Calculated properties

[HSE06 ΔSCF on r2SCAN+rVV10 geometries] α-cristobalite SiO2(101) surface with 4.9 single silanol groups per nm², surface O atom (bonded to Si, and to Al of the adsorbate; 0.4 Å below the adsorbate-free surface's top heavy atom) beside the adsorbed product of the step O-AlEt2* → O-AlHEt* + CH2=CH2 (earlier: AlEt3 monomer binds at O-H and loses Et as C2H6), at a coverage of 0.61/nm² (remark: its lab check passed, but had no case like this; the product may have lower forms): core-level O 1s binding energy (from the vacuum level of the adsorbate-free surface, calibrated to one measured line) = 536.59 eV, core-level O 1s binding-energy shift (relative to the substrate's own line) = -1.36 eV
[HSE06 ΔSCF on r2SCAN+rVV10 geometries] bare monoclinic-phase HfO2 (-111) substrate, surface O atom (bonded to 2 Hf, and to Si of the adsorbate; 0.1 Å above the adsorbate-free surface's top heavy atom) beside reacted SiH3Cl (split into SiH3 (on O) and Cl (on Hf)), at a coverage of 0.76/nm² (remark: its lab check passed, but had no case like this; other products may be lower): core-level O 1s binding energy (from the vacuum level of the adsorbate-free surface, calibrated to one measured line) = 536.49 eV, core-level O 1s binding-energy shift (relative to the substrate's own line) = 1.00 eV
[r2SCAN ΔSCF on r2SCAN+rVV10 geometries] bare rutile TiO2(110), surface O atom (bonded to 2 Ti, and to Hf of the adsorbate; level with the adsorbate-free surface's top heavy atom; one of 2 alike) beside reacted Hf(NMe2)4 (split into C6H18HfN3 (on O and Ti) and C2H6N (on Ti)), coverage 0.87 per nm² (remark: its lab check passed, but had no case like this; other products may be lower): core-level O 1s binding energy (from the vacuum level of the adsorbate-free surface, calibrated to one measured line) = 535.88 eV, core-level O 1s binding-energy shift (relative to the substrate's own line) = -0.18 eV, initial-state part of the O 1s shift (relative to the substrate's own line) = -0.32 eV, final-state (screening) part of the O 1s shift (relative to the substrate's own line) = 0.14 eV
[PBEsol ΔSCF on r2SCAN+rVV10 geometries] hydroxylated monoclinic ZrO2(001), with 7.5 bridging OH per nm², O atom (in C4H10AlO; bonded to C and Al, and to Zr of the surface) of the adsorbed product of the step O-H* + AlMe2(OiPr) → O-AlMe(OiPr)* + CH4, coverage 0.93 per nm² (remark: its lab check passed, but had no case like this; the product may have lower forms): core-level O 1s binding energy (from the vacuum level of the adsorbate-free surface, calibrated to one measured line) = 536.14 eV, core-level O 1s binding-energy shift (relative to the substrate's own line) = 1.00 eV
[r2SCAN ΔSCF on r2SCAN+rVV10 geometries] amorphous InGaZnO4 with 6.9 OH per nm², surface O atom (bonded to Ga, and to Ta of the adsorbate; 0.6 Å above the adsorbate-free surface's top heavy atom) beside the adsorbed product of the step O-H* + O-Ta(NtBu)(NEt2)2* → (O)2Ta(NtBu)(NEt2)* + HNEt2 (earlier: Ta(NtBu)(NEt2)3 binds at O-H and loses NEt2 as HNEt2), coverage 0.86 per nm² (remark: its lab check passed, but had no case like this; one small patch, and a learned potential made the glass; the surface is metastable, as it has a lower form; the product may have lower forms): core-level O 1s binding energy (from the vacuum level of the adsorbate-free surface, calibrated to one measured line) = 534.66 eV, core-level O 1s binding-energy shift (relative to the substrate's own line) = 0.11 eV, initial-state part of the O 1s shift (relative to the substrate's own line) = -0.24 eV, final-state (screening) part of the O 1s shift (relative to the substrate's own line) = 0.35 eV
[r2SCAN ΔSCF on r2SCAN+rVV10 geometries] F/a-Al2O3 at 7.2 F atoms nm⁻², O atom (bonded to C, and to Al of the surface) of intact adsorbed hexafluoroacetylacetone (enol), at a coverage of 0.90/nm² (remark: its lab check passed, but had no case like this; one small patch, and a learned potential made the glass; the surface is metastable, as it has a lower form): core-level O 1s binding energy (from the vacuum level of the adsorbate-free surface, calibrated to one measured line) = 539.35 eV, core-level O 1s binding-energy shift (relative to the substrate's own line) = 1.63 eV, initial-state part of the O 1s shift (relative to the substrate's own line) = 1.44 eV, final-state (screening) part of the O 1s shift (relative to the substrate's own line) = 0.19 eV
[HSE06 ΔSCF on r2SCAN+rVV10 geometries] hydroxylated (111) surface of bixbyite-type In2O3 with a bridging OH coverage of 3.4 nm⁻², surface O atom (bonded to 3 In, and to Mg of the adsorbate; 0.4 Å below the adsorbate-free surface's top heavy atom) beside the adsorbed product of the step O-H* + MgCp2 → O-Mg(C5H5)* + CpH, at a coverage of 0.56/nm² (remark: its lab check passed, but had no case like this; the product may have lower forms): core-level O 1s binding energy (from the vacuum level of the adsorbate-free surface, calibrated to one measured line) = 533.88 eV, core-level O 1s binding-energy shift (relative to the substrate's own line) = 0.05 eV
[PBEsol ΔSCF on r2SCAN+rVV10 geometries] Si(100)-(2×1) with every dimer capped by one OH and one H, the OH groups aligned on one side of the row, O atom (in a molecule with no bond to the surface; bonded to C and Si; accepting 2 H bonds from O) of intact adsorbed SiMe3(OEt), at a coverage of 0.85/nm² (remark: its lab check passed, but had no case like this; the surface is metastable, as it has a lower form): core-level O 1s binding energy (from the vacuum level of the adsorbate-free surface, calibrated to one measured line) = 537.57 eV
[HSE06 ΔSCF on r2SCAN+rVV10 geometries] β-Si3N4(0001) with 6.0 NH2 and 6.0 NH per nm², O atom (in a molecule with no bond to the surface; bonded to H and O; donating an H bond to N; one of 2 alike) of intact adsorbed H2O2, coverage 0.67 per nm² (remark: its lab check passed, but had no case like this; less sure, as electrons probably drifted into a level that the hole pulls down): core-level O 1s binding energy (from the vacuum level of the adsorbate-free surface, calibrated to one measured line) = 536.82 eV
[PBEsol ΔSCF on r2SCAN+rVV10 geometries] pristine Al(111), O atom (in C4H10AlO; bonded to C and Al, and to Al of the surface) of the adsorbed product of the step AlMe2(OiPr) → AlMe(OiPr)* + Me*, at a coverage of 0.91/nm² (remark: its lab check passed, but had no case like this; the product may have lower forms): core-level O 1s binding energy (from the Fermi level, calibrated to one measured line) = 532.35 eV
[HSE06 ΔSCF on r2SCAN+rVV10 geometries] hydroxylated hexagonal La2O3(0001), with 10.0 OH per nm², surface O atom (bonded to 2 La, and to Zr of the adsorbate; 0.2 Å below the adsorbate-free surface's top heavy atom) beside the adsorbed product of the step O-H* + Zr(NEtMe)4 → O-Zr(NEtMe)3* + HNEtMe, coverage 0.83 per nm² (remark: its lab check passed, but had no case like this; one of several forms of this termination; the surface is metastable, as it has a lower form; the product may have lower forms; a little less sure, as it converged slowly): core-level O 1s binding energy (from the vacuum level of the adsorbate-free surface, calibrated to one measured line) = 532.66 eV
[r2SCAN ΔSCF on r2SCAN+rVV10 geometries] a-Ta2O5 (4.7 OH/nm²), surface O atom (bonded to 2 H and Ta; donating an H bond to O; 2.0 Å below the adsorbate-free surface's top heavy atom) beside reacted SiH2Cl2 (split into ClH2Si (on O) and Cl (on Ta)), at a coverage of 0.79/nm² (remark: its lab check passed, but had no case like this; one small patch, and a learned potential made the glass; the surface is metastable, as it has a lower form; other products may be lower): core-level O 1s binding energy (from the vacuum level of the adsorbate-free surface, calibrated to one measured line) = 539.12 eV, core-level O 1s binding-energy shift (relative to the substrate's own line) = 3.88 eV, initial-state part of the O 1s shift (relative to the substrate's own line) = 1.65 eV, final-state (screening) part of the O 1s shift (relative to the substrate's own line) = 2.23 eV
[HSE06 ΔSCF on r2SCAN+rVV10 geometries] hydroxylated wurtzite ZnO(0001) surface with 5.6 OH per nm² in bridge sites, O atom (in C3H9O3Sn; bonded to C and Sn, and to Zn of the surface) of the adsorbed product of the step O-H* + Sn(OMe)4 → O-Sn(OMe)3* + MeOH, at a coverage of 0.92/nm² (remark: its lab check passed, but had no case like this; the slab has an unscreened polarization field; the slab's own field lowers the top's lines by roughly 0.2 eV against the substrate's; the product may have lower forms): core-level O 1s binding energy (from the vacuum level of the adsorbate-free surface, calibrated to one measured line) = 534.88 eV, core-level O 1s binding-energy shift (relative to the substrate's own line) = 1.76 eV
[PBEsol ΔSCF on r2SCAN+rVV10 geometries] bare Ta(110), O atom (bonded to C, and to 3 Ta of the surface; one of 4 alike) of intact adsorbed Mo(CO)6, coverage 0.81 per nm² (remark: its lab check passed, but had no case like this): core-level O 1s binding energy (from the Fermi level, calibrated to one measured line) = 532.40 eV
[HSE06 ΔSCF on r2SCAN+rVV10 geometries] (OH + H)/AlN(10-10) (one Al-OH bond per top Al, one N-H bond per top N), surface O atom (bonded to 2 H and Al; donating 2 H bonds to O; level with the adsorbate-free surface's top heavy atom) beside reacted WF6 (turned into F6OW (with O from the slab, on Al)), at a coverage of 1.08/nm² (remark: its lab check passed, but had no case like this; the surface is metastable, as it has a lower form; other products may be lower): core-level O 1s binding energy (from the vacuum level of the adsorbate-free surface, calibrated to one measured line) = 538.95 eV
[PBEsol ΔSCF on r2SCAN geometries] monoclinic HfO2(010) slab contacted on both sides by TiN(001), O atom (bonded to 1 Al at 1.77 Å, 1 Hf at 1.99 Å and 1 Ti at 2.04 Å; bonded to the added Al; 2.0 Å into the monoclinic HfO2(010) from the electrode's outer plane) at Al on Hf's site (3.3 Å into the monoclinic HfO2(010) from the electrode's outer plane) in a stack (remark: atoms' shifts narrowly missed their lab check; one small model of the interface; the stack has a lower, rebuilt form; the oxide's binding energies are probably too high): core-level O 1s binding energy (from the Fermi level, calibrated to one measured line) = 530.77 eV